RPBE-D3(0) on r²SCAN+rVV10 geometries gives one P atom on free-standing monolayer 1H-MoS₂ lacking two S atoms, one from each face and as near each other as possible (remark: barely checked against measurements) a binding energy at the most stable site (relative to the free atom, positive if bound) of 4.31 eV and a deepest-site energy referenced to an adatom on the defect-free sheet of -3.45 eV.
r2SCAN predicts that the Ag_Mo + O_i defect complex in Mo in Im3̄m (108-site supercell) (remark: not checked against measurements; the interaction reaches far, so further shells and periodic images may matter) has a binding energy Eb in the most energetically favorable arrangement identified (positive values indicate attraction) of 0.625 eV.
HSE06+rVV10 on r²SCAN+rVV10 geometries gives one Re atom on a substrate-free GaS single layer with an isolated S vacancy in the uppermost S plane (remark: the same calculation in r2SCAN+rVV10 missed its lab check) a binding energy at the most stable site, relative to the free atom (positive = bound) of 6.40 eV and an energy relative to an adatom on the pristine sheet at its deepest site of -6.32 eV.
PBEsol on rescaled r²SCAN geometries predicts that the Cu_Ir + N_i defect complex in Ir in Fm3̄m (108-site supercell, 4.25 Å apart, sharing 1 host neighbour, N beside 4 Ir) (remark: not checked against measurements) has a binding energy (positive for attraction) of 0.078 eV.
PBEsol on rescaled r²SCAN geometries predicts that the Ni_Ru + O_i defect complex in Ru in P6₃/mmc (96-site supercell, 3.11 Å apart, sharing 2 host neighbours, O beside 4 Ru) (remark: not checked against measurements) has a binding energy (positive for attraction) of 0.071 eV.
r²SCAN+rVV10 predicts that one Cl atom on free-standing monolayer h-BN with a four-atom hole (one N and its three neighbours) whose 6 rim atoms each carry one H (remark: barely checked against measurements) has a binding energy at the most stable site (relative to the free atom, positive if bound) of 0.90 eV, an E(adsorbed) − E(sheet) − ½E(Cl₂), deepest site of 0.39 eV and a deepest-site energy referenced to an adatom on the defect-free sheet of -0.26 eV.
r²SCAN+rVV10 predicts that one O atom on free-standing graphene with a six-atom hole (one ring) whose 6 rim atoms each carry one F (remark: barely checked against measurements) has a binding energy at the most stable site (relative to the free atom, positive if bound) of 2.69 eV, an E(adsorbed) − E(sheet) − ½E(O₂), deepest site of 0.12 eV and a deepest-site energy referenced to an adatom on the defect-free sheet of -0.89 eV.
r²SCAN+rVV10 gives one C atom on a free-standing graphene sheet with the six carbons of one ring removed (remark: barely checked against measurements) a binding energy at the most stable site (relative to the free atom, positive if bound) of 7.95 eV and a deepest-site energy referenced to an adatom on the defect-free sheet of -6.95 eV.
rev-vdW-DF2 on r²SCAN+rVV10 geometries gives one Zn atom on free-standing monolayer 1H-MoTe2 with one Te vacancy in the upper face (remark: the same calculation in r2SCAN+rVV10 missed its lab check) a binding energy at the most stable site, relative to the free atom (positive = bound) of 1.24 eV, a saddle-point energy for permeation relative to the free atom of 1.53 eV, an energy relative to an adatom on the pristine sheet at its deepest site of -1.10 eV and a saddle-point energy for permeation through the sheet, relative to an adatom on the pristine sheet of 1.67 eV.
RPBE on r²SCAN+rVV10 geometries predicts that isolated Au atom on free-standing monolayer 1H-MoS₂ stretched biaxially by 6%, with two closest-spaced S vacancies on opposite faces (remark: the same calculation in r2SCAN+rVV10 missed its lab check) has a binding energy at the most stable site, relative to the free atom (positive = bound) of 2.65 eV, a saddle-point energy for permeation relative to the free atom of -2.35 eV, an energy relative to an adatom on the pristine sheet at its deepest site of -2.34 eV and a saddle-point energy for permeation through the sheet, relative to an adatom on the pristine sheet of -2.04 eV.
HSE06-D3(BJ) on r²SCAN+rVV10 geometries predicts that defect-free freestanding graphene with one S atom on it (remark: barely checked against measurements) has a binding energy at the most stable site (relative to the free atom, positive if bound) of 0.53 eV.
r²SCAN+rVV10 predicts that one N atom on a free-standing graphene sheet bearing a Stone–Wales defect (remark: barely checked against measurements) has a binding energy at the most stable site (relative to the free atom, positive if bound) of 3.52 eV.
rev-vdW-DF2 on r²SCAN+rVV10 geometries gives Cd adatom on free-standing 1L 1H-WSe₂ with one top-face Se atom exchanged for O (remark: the same calculation in r2SCAN+rVV10 missed its lab check) a binding energy at the most stable site, relative to the free atom (positive = bound) of 0.30 eV, a saddle-point energy for permeation relative to the free atom of 5.75 eV, an energy relative to an adatom on the pristine sheet at its deepest site of -0.14 eV and a saddle-point energy for permeation through the sheet, relative to an adatom on the pristine sheet of 5.91 eV.
HSE06+rVV10 on r²SCAN+rVV10 geometries gives one Ga atom on free-standing monolayer 1H-WS2 with O in place of one S of the upper face (remark: the same calculation in r2SCAN+rVV10 missed its lab check) a binding energy at the most stable site, relative to the free atom (positive = bound) of 1.38 eV, a saddle-point energy for permeation relative to the free atom of 4.36 eV, an energy relative to an adatom on the pristine sheet at its deepest site of -0.38 eV and a saddle-point energy for permeation through the sheet, relative to an adatom on the pristine sheet of 5.36 eV.
RPBE on rescaled r²SCAN geometries predicts that the C-O pair (interstitial C and interstitial O) in RuAl in Pm-3m (CsCl type structure, 108-site supercell, 2.49 Å apart, sharing 1 host neighbour, C beside 2 Al and 4 Ru, O beside 2 Al and 2 Ru) (remark: not checked against measurements) has a binding energy (positive for attraction) of -0.619 eV.
rev-vdW-DF2 on r²SCAN+rVV10 geometries predicts that one Sr atom on free-standing monolayer 1H-MoSe2 with one Mo vacancy (remark: the same calculation in r2SCAN+rVV10 missed its lab check) has a binding energy at the most stable site, relative to the free atom (positive = bound) of 4.45 eV, a saddle-point energy for permeation relative to the free atom of -2.82 eV, an energy relative to an adatom on the pristine sheet at its deepest site of -3.45 eV and a saddle-point energy for permeation through the sheet, relative to an adatom on the pristine sheet of -1.82 eV.
HSE06-D3(BJ) on r²SCAN+rVV10 geometries gives one O atom on free-standing monolayer 1H-WSe₂ lacking two Se atoms, one from each face and as near each other as possible (remark: barely checked against measurements) a binding energy at the most stable site (relative to the free atom, positive if bound) of 6.84 eV, an E(adsorbed) − E(sheet) − ½E(O₂), deepest site of -4.16 eV and a deepest-site energy referenced to an adatom on the defect-free sheet of -4.67 eV.
r²SCAN+rVV10 predicts that Cd adatom on free-standing 1L 1H-MoTe₂ with one V_Mo point defect (remark: this method missed its lab check) has a binding energy at the most stable site, relative to the free atom (positive = bound) of 1.80 eV, a saddle-point energy for permeation relative to the free atom of -0.18 eV, a relative energy of the deepest site (zero: Cd atom in its bulk) of -0.47 eV, a transition-state energy for passing through the sheet, relative to bulk Cd of 1.15 eV, an energy relative to an adatom on the pristine sheet at its deepest site of -1.55 eV and a saddle-point energy for permeation through the sheet, relative to an adatom on the pristine sheet of 0.07 eV.
PBEsol on rescaled r²SCAN geometries gives the In_Ag–Mn_Ag defect pair in Ag in Fm3̄m (108-site supercell, 2.97 Å apart, on lattice sites 2.90 Å apart, sharing 4 host neighbours) (remark: the same calculation in r2SCAN missed its lab check on indium's pairs in Cu and Ag) a binding energy (positive for attraction) of -0.017 eV.
r²SCAN+rVV10 gives one Cs atom on a substrate-free InSe single layer with an isolated Se vacancy in the uppermost Se plane (remark: this method missed its lab check) a binding energy at the most stable site, relative to the free atom (positive = bound) of 2.71 eV, a relative energy of the deepest site (zero: Cs atom in its bulk) of -1.93 eV and an energy relative to an adatom on the pristine sheet at its deepest site of -0.82 eV.
r2SCAN predicts that the Ag-P pair (Ag on Cu's site and P on Cu's site) in Cu in Fm-3m (108-site supercell) (remark: this method missed its lab check on indium's pairs in Cu and Ag) has a binding energy Eb in the most energetically favorable arrangement identified (positive values indicate attraction) of 0.007 eV.
rev-vdW-DF2 on r²SCAN+rVV10 geometries gives single Pb atom on freestanding pristine monolayer 1T-PtS₂ (remark: the same calculation in r2SCAN+rVV10 missed its lab check; may not be converged) a binding energy at the most stable site, relative to the free atom (positive = bound) of 1.73 eV and a saddle-point energy for permeation relative to the free atom of 1.71 eV.
r2SCAN predicts that the interstitial-interstitial C–O complex in W in Im3̄m (108-site supercell) (remark: not checked against measurements; the interaction reaches far, so further shells and periodic images may matter) has a binding energy Eb in the most energetically favorable arrangement identified (positive values indicate attraction) of 0.615 eV.
rev-vdW-DF2 on r²SCAN+rVV10 geometries gives one O atom on free-standing monolayer h-BN, six-atom hole of one ring (remark: barely checked against measurements) a binding energy at the most stable site (relative to the free atom, positive if bound) of 5.93 eV, an E(adsorbed) − E(sheet) − ½E(O₂), deepest site of -2.87 eV and a deepest-site energy referenced to an adatom on the defect-free sheet of -4.00 eV.
rev-vdW-DF2 on r²SCAN+rVV10 geometries gives Mo single atom + V_Te(top) in free-standing 1H-MoTe₂ monolayer (remark: the same calculation in r2SCAN+rVV10 missed its lab check) a binding energy at the most stable site, relative to the free atom (positive = bound) of 5.24 eV, a saddle-point energy for permeation relative to the free atom of -2.74 eV, an energy relative to an adatom on the pristine sheet at its deepest site of -4.06 eV and a saddle-point energy for permeation through the sheet, relative to an adatom on the pristine sheet of -1.55 eV.
HSE06-D3(BJ) on r²SCAN+rVV10 geometries predicts that one H atom on free-standing 1H-MoS₂ monolayer doped with one O on an upper-face S site (remark: barely checked against measurements) has a binding energy at the most stable site (relative to the free atom, positive if bound) of 1.52 eV, an E(adsorbed) − E(sheet) − ½E(H₂), deepest site of 0.74 eV and a deepest-site energy referenced to an adatom on the defect-free sheet of -0.75 eV.
RPBE on r²SCAN+rVV10 geometries predicts that one Sr atom on suspended single-layer 1T-HfS₂ with a closest-spaced pair of V_S, one per face (remark: the same calculation in r2SCAN+rVV10 missed its lab check) has a binding energy at the most stable site, relative to the free atom (positive = bound) of 2.59 eV, a saddle-point energy for permeation relative to the free atom of -0.68 eV, an energy relative to an adatom on the pristine sheet at its deepest site of 0.31 eV and a saddle-point energy for permeation through the sheet, relative to an adatom on the pristine sheet of 2.23 eV.
HSE06+rVV10 on r²SCAN+rVV10 geometries predicts that one Y atom on a substrate-free 1T-SnS₂ single layer with an isolated S vacancy in the upper atomic plane of S (remark: the same calculation in r2SCAN+rVV10 missed its lab check; a lower state that displaces an atom of the sheet isn't counted) has a binding energy at the most stable site, relative to the free atom (positive = bound) of 7.01 eV and an energy relative to an adatom on the pristine sheet at its deepest site of -1.17 eV.
RPBE on rescaled r²SCAN geometries gives the Ru_Co + O_i defect complex in Co in Fm3̄m (108-site supercell) (remark: not checked against measurements) a binding energy Eb in the most energetically favorable arrangement identified (positive values indicate attraction) of -0.015 eV.
RPBE-D3(0) on r²SCAN+rVV10 geometries gives one Se atom on free-standing pristine monolayer 1H-MoS2 (remark: barely checked against measurements) a binding energy at the most stable site (relative to the free atom, positive if bound) of 1.52 eV.
r2SCAN predicts that the Cl-O complex (off-center substitutional Cl at the Al site, interstitial O) in CuAl₂ in I4/mcm (θ phase structure, 96-site supercell, 2.93 Å apart, sharing 2 host neighbours, Cl beside 3 Al and 2 Cu, O beside 4 Al) (remark: not checked against measurements; the lone Cl has another site of nearly the same energy; may include binding to the vacancy beside Cl) has a binding energy (positive for attraction) of 0.299 eV.
HSE06+rVV10 on r²SCAN+rVV10 geometries gives individual Ca atom on a free-standing 1H-WSe₂ membrane with a defect cut from its upper face by removing one W and three Se atoms bonded to it (remark: the same calculation in r2SCAN+rVV10 missed its lab check) a binding energy at the most stable site, relative to the free atom (positive = bound) of 4.19 eV, a saddle-point energy for permeation relative to the free atom of -3.27 eV, an energy relative to an adatom on the pristine sheet at its deepest site of -3.44 eV and a saddle-point energy for permeation through the sheet, relative to an adatom on the pristine sheet of -2.52 eV.